First-principles data

low-density amorphous InGaZnO4 (5.24 g/cm³), O atom (bonded to 3 In and 1 Ga; 3.14 Å from the defect) at an O vacancy holding one H (charge -1; as H on metal; the missing O was bonded to 1 In, 1 Ga and 1 Zn; nearest metals Zn at 1.5 Å, Ga at 1.9 Å, In at 2.2 Å, Zn at 2.7 Å and In at 3.1 Å) by r²SCAN (remark: not checked against measurements; a learned potential made the glass; metals trap two of the electrons, and in HSE06 such forms are almost never as stable as charge +1; without the cell's charged background, about 0.2 eV higher per unit of positive charge; with the core hole its sign may differ) => initial-state O 1s core-level shift (CLS) from the mean O binding energy in the defect-free film -0.04 eV, initial-state O 1s core-level shift (CLS) from the same atom's binding energy in the pristine structure -0.39 eV
In-Ga-Zn oxide (amorphous, 1:3:2 metal atomic ratio), O atom (bonded to 2 Ga and 1 Zn; 3.03 Å from the defect) at an O vacancy (charge 0; the missing O was bonded to 1 In, 1 Ga and 2 Zn; nearest metals Ga at 1.4 Å, Zn at 1.4 Å, In at 2.5 Å, Zn at 2.7 Å and Zn at 3.4 Å) by r²SCAN (remark: not checked against measurements; a learned potential made the glass; with the core hole its sign may differ) => initial-state O 1s core-level shift (CLS) from the mean O binding energy in the defect-free film 0.24 eV, initial-state O 1s core-level shift (CLS) from the same atom's binding energy in the pristine structure -0.33 eV
In-Ga-Zn oxide (amorphous, 1:3:6 metal atomic ratio), O atom (bonded to 2 In and 2 Zn; 2.82 Å from the defect) at interstitial H (charge +1; as a hydroxyl; nearest metals Zn at 2.4 Å, Zn at 2.5 Å, Zn at 2.6 Å, Zn at 2.8 Å and Zn at 2.9 Å) by r²SCAN (remark: not checked against measurements; a learned potential made the glass; includes a lasting rearrangement of the glass; without the cell's charged background, about 0.2 eV higher per unit of positive charge; with the core hole its sign may differ) => initial-state O 1s core-level shift (CLS) from the mean O binding energy in the defect-free film -0.19 eV, initial-state O 1s core-level shift (CLS) from the same atom's binding energy in the pristine structure -0.01 eV
In-Ga-Zn oxide (amorphous, 2:2:1 metal atomic ratio), O atom (bonded to 3 In and 1 Ga; 3.07 Å from the defect) at interstitial H (charge -1; as H on metal; nearest metals In at 1.8 Å, Ga at 1.9 Å, Zn at 3.3 Å, In at 3.4 Å and In at 3.4 Å) by r²SCAN (remark: not checked against measurements; a learned potential made the glass; usually not the lowest form at this charge; includes a lasting rearrangement of the glass; without the cell's charged background, about 0.2 eV higher per unit of positive charge; with the core hole its sign may differ) => initial-state O 1s core-level shift (CLS) from the mean O binding energy in the defect-free film 0.21 eV, initial-state O 1s core-level shift (CLS) from the same atom's binding energy in the pristine structure -0.04 eV